formula & space group & system & method & remark & result \\
\hline
beta-trisilicon tetranitride & - & substitutional Ir impurity at the Si site, charge -2, spin 1/2, about C1 symmetry, nucleus: N with 2 Si at 1.64 Å and 1 Ir at 2.14 Å, 2.14 Å from the atom with the most spin & r2SCAN on HSE06 geometries & the ground state is unsure; in a test radical the isotropic part was over 25% off the all-electron value & isotropic hyperfine parameter A_iso of ¹⁴N 35.5 MHz; axial part b of the ¹⁴N hyperfine interaction (A∥ = a_iso + 2b) 5.64 MHz \\
wurtzite AlN & P63mc & Mg on Al's site next to interstitial H, charge +1, spin 1/2, about Cs symmetry, nucleus: N with 3 Al at 1.91 Å and 1 Mg at 2.23 Å, with the most spin & HSE & - & isotropic hyperfine parameter A_iso of ¹⁴N 15.6 MHz; axial part b of the ¹⁴N hyperfine interaction (A∥ = a_iso + 2b) 29.8 MHz; e²Qq/h (¹⁴N) 5.09 MHz; electric field gradient asymmetry parameter 0.02; integrated spin magnetization in the atom's Voronoi volume 0.631 electrons; PAW-sphere s spin population of the atom 0.014 electrons \\
c-boron nitride & - & substitutional Cu impurity at the B site, charge 0, spin 1, about C2v symmetry, nucleus: N with 4 B at 1.55 to 1.57 Å, 3.98 Å from the atom with the most spin, mean of 2 alike & DD-PBE0 on HSE06 geometries & - & isotropic hyperfine parameter A_iso of ¹⁴N 2.48 MHz; axial part b of the ¹⁴N hyperfine interaction (A∥ = a_iso + 2b) 0.86 MHz; e²Qq/h (¹⁴N) -0.13 MHz; integrated spin magnetization in the atom's Voronoi volume 0.025 electrons \\
wurtzite gallium mononitride & - & substitutional Pd impurity at the Ga site, charge 0, spin 3/2, about C3v symmetry, nucleus: N with 4 Ga at 1.94 to 1.95 Å, 4.92 Å from the atom with the most spin, mean of 6 alike & PBEsol on HSE06 geometries & - & isotropic hyperfine parameter A_iso of ¹⁴N 1.23 MHz; axial part b of the ¹⁴N hyperfine interaction (A∥ = a_iso + 2b) 0.39 MHz; e²Qq/h (¹⁴N) -0.07 MHz; integrated spin magnetization in the atom's Voronoi volume 0.021 electrons \\